Relaxed structures from a DFT study of the reaction Al(CH3CH(CH2)CH3)3* → Al(CH3CH(CH2)CH3)2* + CH3CH(CH2)CH3* on Al-terminated θ-CuAl2(001) precovered with 1.1 iPr-amd per nm²

They can include metastable forms and reference structures, such as a clean host or a free molecule. Learned potentials proposed many of the starting structures, and made any amorphous part.

A slab (Al80C16Cu30H34N4), relaxed in rev-vdW-DF2 with the first 60 atoms held:
164
Lattice="13.5152 0 0 0 13.5152 0 0 0 27.5" pbc="T T F"
Al 2.275 0.068 6
Al 5.474 0.428 6
Al 13.447 2.275 6
Al 3.131 2.635 6
Al 7.681 2.771 6
Al 10.88 3.131 6
Al 5.338 4.978 6
Al 8.537 5.338 6
Al 13.087 5.474 6
Al 2.771 5.834 6
Al 10.744 7.681 6
Al 0.428 8.041 6
Al 4.978 8.177 6
Al 8.177 8.537 6
Al 2.635 10.384 6
Al 5.834 10.744 6
Al 10.384 10.88 6
Al 0.068 11.24 6
Al 8.041 13.087 6
Al 11.24 13.447 6
Cu 0 0 7.218
Cu 9.461 1.352 7.218
Cu 5.406 2.703 7.218
Cu 1.352 4.055 7.218
Cu 10.812 5.406 7.218
Cu 6.758 6.758 7.218
Cu 2.703 8.109 7.218
Cu 12.164 9.461 7.218
Cu 8.109 10.812 7.218
Cu 4.055 12.164 7.218
Al 3.987 0.924 8.435
Al 7.186 1.284 8.435
Al 11.736 1.419 8.435
Al 1.419 1.779 8.435
Al 9.393 3.627 8.435
Al 12.591 3.987 8.435
Al 3.627 4.122 8.435
Al 6.826 4.482 8.435
Al 1.284 6.33 8.435
Al 4.482 6.69 8.435
Al 9.033 6.826 8.435
Al 12.232 7.186 8.435
Al 6.69 9.033 8.435
Al 9.889 9.393 8.435
Al 0.924 9.529 8.435
Al 4.122 9.889 8.435
Al 12.096 11.736 8.435
Al 1.779 12.096 8.435
Al 6.33 12.232 8.435
Al 9.529 12.591 8.435
Cu 0 0 9.653
Cu 9.461 1.352 9.653
Cu 5.406 2.703 9.653
Cu 1.352 4.055 9.653
Cu 10.812 5.406 9.653
Cu 6.758 6.758 9.653
Cu 2.703 8.109 9.653
Cu 12.164 9.461 9.653
Cu 8.109 10.812 9.653
Cu 4.055 12.164 9.653
Al 13.385 2.286 10.749
Al 2.269 0.121 10.779
Al 5.479 0.442 10.82
Al 7.693 2.77 10.772
Al 10.852 3.125 10.846
Al 5.309 4.964 10.807
Al 8.553 5.286 10.759
Al 13.098 5.458 10.802
Al 2.763 5.819 10.833
Al 0.438 7.989 10.767
Al 4.98 8.161 10.813
Al 8.223 8.512 10.787
Al 2.625 10.382 10.804
Al 5.821 10.708 10.804
Al 10.387 10.911 10.768
Al 0.096 11.233 10.793
Al 8.002 13.114 10.785
Al 11.223 13.488 10.839
Al 3.127 2.675 10.854
Al 10.78 7.645 10.868
Cu 13.422 0.016 12.148
Cu 1.348 4.066 12.129
Cu 6.784 6.692 12.12
Cu 2.7 8.06 12.134
Cu 12.185 9.4 12.134
Cu 8.079 10.788 12.108
Cu 4.056 12.157 12.12
Cu 9.474 1.381 12.158
Cu 5.355 2.751 12.184
Cu 10.845 5.347 12.174
Al 3.84 0.936 12.997
Al 12.573 3.704 13.005
Al 7.173 4.339 12.967
Al 4.482 6.488 12.975
Al 9.065 6.85 13.03
Al 12.598 7.048 13.005
Al 0.967 9.592 13.029
Al 11.96 11.705 12.951
Al 9.49 12.57 13.015
Al 7.179 1.308 13.1
Al 1.332 1.769 13.07
Al 6.66 8.987 13.072
Al 9.871 9.346 13.059
Al 4.18 9.854 13.054
Al 1.762 12.096 13.051
Al 6.353 12.318 13.056
Al 3.509 4.016 13.41
Al 9.72 3.464 13.539
Al 1.6 6.169 13.456
Al 11.59 1.185 13.55
H 10.766 5.899 15.15
H 1.417 7.985 15.132
H 3.733 2.05 15.215
H 13.187 12.651 15.16
N 2.111 6.077 15.348
N 3.183 4.004 15.355
N 11.119 1.091 15.495
N 10.032 3.205 15.469
H 8.163 5.42 15.457
H 10.884 11.652 15.571
H 3.82 8.144 15.679
H 5.752 3.229 15.796
C 3.653 2.777 16.048
C 2.674 5.056 16.017
C 1.804 7.39 15.986
H 0.188 0.556 16.092
C 10.373 2.047 16.077
C 10.892 5.433 16.138
C 13.069 13.174 16.121
H 11.901 4.993 16.174
C 11.614 0.018 16.415
C 9.833 4.362 16.404
C 8.42 4.938 16.414
C 3.038 8.168 16.453
C 10.737 12.275 16.465
H 9.664 12.512 16.52
H 1.625 2.244 16.622
C 5.077 2.887 16.596
H 7.671 4.156 16.602
H 13.317 6.809 16.585
H 2.759 9.222 16.613
H 5.423 1.894 16.927
H 10.82 6.225 16.901
H 13.445 12.504 16.911
C 2.65 2.123 17.006
C 0.645 7.386 16.988
H 2.861 1.044 17.061
H 0.303 8.422 17.138
H 8.337 5.701 17.204
H 11.006 11.672 17.347
H 11.632 0.45 17.425
H 5.172 3.582 17.445
H 10.039 4.007 17.421
H 3.476 7.799 17.392
C 9.823 1.801 17.482
C 2.708 5.088 17.529
H 9.564 0.745 17.606
H 8.906 2.381 17.629
H 3.518 4.478 17.932
H 1.757 4.705 17.929
H 2.834 6.104 17.902
H 2.687 2.519 18.03
H 0.913 6.978 17.972
H 10.528 2.064 18.286
